an extra H atom in amorphous W4N (mean over cells, without zero-point energy) was studied in RPBE on rescaled r2SCAN geometries (remark: not checked against measurements; a learned potential made the glass), where its energy change per atom on dissolving from H2 gas into the most stable site equals -0.06 eV.
an added chlorine atom in amorphous Ti37Al27C36 (in one cell, at the most stable site, with nearby atoms Al 2.30, Ti 2.41, Ti 2.57, Ti 2.71 Å away, without zero-point energy) was studied in r²SCAN (remark: not checked against measurements; the glass itself settled at a site, which makes this unsure; a most stable site has a host atom moved to another place, and a lower one may have been missed; a learned potential made the glass), where its energy change per atom on dissolving from Cl2 gas into the most stable site equals -1.16 eV.
an added chlorine atom in amorphous Ta50N32O18 (in one cell, at the most stable site, with nearby atoms Ta 2.45, Ta 2.47, Ta 2.60, O 2.68, O 2.70, O 2.79, O 2.80 Å away, without zero-point energy) was studied in PBEsol on rescaled r2SCAN geometries (remark: not checked against measurements; a cell of the glass isn't fully settled; a most stable site has a host atom moved to another place, and a lower one may have been missed; a learned potential made the glass), where its energy change per atom on dissolving from Cl2 gas into the most stable site equals -1.86 eV.
an added helium atom in amorphous Ta4N5 (in one cell, at the most stable site, with nearby atoms N 2.39, N 2.48, N 2.50, N 2.51, N 2.52, Ta 2.57, Ta 2.93, Ta 2.96, Ta 3.08, Ta 3.24 Å away, without zero-point energy) was studied in PBEsol on rescaled r2SCAN geometries (remark: not checked against measurements; a learned potential made the glass), where its solution energy at the most stable site per atom, from He gas equals 0.63 eV.
Within r²SCAN, an extra He atom in amorphous Ti35Si22N43 (mean over cells, without zero-point energy) (remark: not checked against measurements; the glass itself settled at a site, which makes this unsure; a most stable site has a host atom moved to another place, and a lower one may have been missed; a lowest site has an imaginary mode, so a lower one may exist; a learned potential made the glass) is found to have a solution energy at the most stable site per atom, from He gas of 0.42 eV.
Within PBEsol on rescaled r2SCAN geometries, an added carbon atom in amorphous Ru72B28 (single model cell, deepest site, distances to Ru of 2.01, 2.02, 2.04, 2.08, 2.09, 2.28 Å, excluding zero-point vibrations) (remark: not checked against measurements; a learned potential made the glass) is found to have a lowest-energy-site solution energy per atom vs. diamond of 0.14 eV.
an added fluorine atom in amorphous Ta4N (single-cell value, strongest binding site, Ta neighbor distances 2.04/2.35/2.40 Å, w/o ZPE) was studied in r²SCAN (remark: not checked against measurements; a learned potential made the glass), where its energy change per atom on dissolving from F2 gas into the most stable site equals -3.53 eV.
Within RPBE on rescaled r2SCAN geometries, an added carbon atom in amorphous Ti42C17N41 (in one cell, at the most stable site, with nearby atoms N 1.33, C 1.45, Ti 2.11, Ti 2.38, Ti 2.60, Ti 2.67 Å away, without zero-point energy) (remark: not checked against measurements; a most stable site has a host atom moved to another place, and a lower one may have been missed; a learned potential made the glass) is found to have a lowest-energy-site solution energy per atom vs. diamond of -0.05 eV.
an added hydrogen atom in amorphous Cu60Zr40 (mean of the supercells, without zero-point correction) was studied in RPBE on rescaled r2SCAN geometries (remark: the same calculation in r2SCAN missed its lab check on diffusion barriers; a learned potential made the glass), where its energy change per atom on dissolving from H2 gas into the most stable site equals -0.67 eV.
Within PBEsol on rescaled r2SCAN geometries, an added oxygen atom in amorphous Ru80P20 (not ZPE-corrected, lowest-energy site of one cell, surrounding Ru atoms at 1.92, 2.04, 2.05 and 2.10 Å) (remark: not checked against measurements; a most stable site has a host atom moved to another place, and a lower one may have been missed; a learned potential made the glass) is found to have a solution energy per atom at the energetically most favourable site, relative to spin-triplet O2(g) of -0.66 eV.